DFT results

r2SCAN meta-GGA gives a two-dimensional structure of GaInSSe (biaxial strain ε∥ = +1.5%) an average nearest-neighbor distance of 2.434 Å, a thickness between the outermost atoms of 3.076 Å, a d_min(Ga–first shell) of 2.352 Å and a d_max from Ga to its first coordination shell of 2.635 Å.

r2SCAN meta-GGA gives Sn₅S₂SeTe₂ (R3̄m) (same cell size and shape as Ge₅S₂SeTe₂) an average nearest-neighbor distance of 2.803 Å and an average distance from the Sn site to its 6 nearest neighbors of 2.839 Å.

r²SCAN+D3(BJ) gives P₂Te₃ (P3̄m1) (same cell size and shape as As₂Te₃) an average nearest-neighbor distance of 2.799 Å and an average distance from the P site to its 6 nearest neighbors of 2.838 Å.

r2SCAN meta-GGA predicts that Au₂Ca₂AsSb (P3m1) (under biaxial strain of +3% in the (0001) plane, other dimensions fixed) has an average nearest-neighbor distance of 2.895 Å, a d_min(Sb–first shell) of 2.709 Å and a d_max from Sb to its first coordination shell of 2.709 Å.

r2SCAN meta-GGA gives Fe3Se4 (Fd-3m) (remark: not the ground state; doubtful: two programs disagree under PBEsol) an average nearest-neighbor distance of 2.434 Å.

r2SCAN meta-GGA predicts that AgCu₂Al₄ intermetallic (Cmmm) (same cell size and shape as RhCu₂Al₄) has an average nearest-neighbor distance of 2.488 Å and an average distance from the Ag site to its 12 nearest neighbors of 2.673 Å.

HSE06 hybrid DFT predicts that cesium thallium chloride (Cs₂TlCl₅) (I4mm) (uniaxially strained by +1.5% along [110], zero transverse strain) has an average nearest-neighbor distance of 2.803 Å, a d_min(Cl–first shell) of 2.455 Å and a d_max from Cl to its first coordination shell of 2.560 Å.

r2SCAN meta-GGA predicts that La2CoSiGe (Cm) (-2.4% uniaxial strain along [100], other dimensions held) has an average nearest-neighbor distance of 2.609 Å, a d_min(Ge–first shell) of 2.455 Å and a d_max from Ge to its first coordination shell of 2.559 Å.

DFT (PBEsol) gives zinc gallium iron oxide (Zn₃GaFeO₆) (R3m) (same cell size and shape as Zn₃InFeO₆) an average nearest-neighbor distance of 1.973 Å and an average distance from the Ga site to its 6 nearest neighbors of 2.111 Å.

r2SCAN meta-GGA gives Co₃CuAl₄ intermetallic (Pmmm) (same cell size and shape as Rh₃CuAl₄) an average nearest-neighbor distance of 2.523 Å and an average distance from the Co site to its 8 nearest neighbors of 2.563 Å.

r2SCAN meta-GGA gives Ba₃Ag₃AuIn₂ intermetallic (Cm) (under biaxial strain of +1% in the (100) plane, other dimensions fixed) an average nearest-neighbor distance of 3.056 Å, a d_min(Ag–first shell) of 2.832 Å and a d_max from Ag to its first coordination shell of 3.630 Å.

HSE06 hybrid DFT predicts that lead scandium oxide (Pb₂Sc₂O₅) (P4/mmm) (same cell size and shape as Ba₂Sc₂O₅) has an average nearest-neighbor distance of 2.225 Å and an average distance from the Pb site to its first coordination shell of 2.926 Å.